Calculated properties

## gas-phase dissociation WF6(NMe3)⁺ (in loosely held pieces) → WF5(NMe3)⁺ + F
ωB97M-V//ωB97X-D3(BJ) results
remark: not checked against measurements
dissociation energy at 0 K: 3.61 eV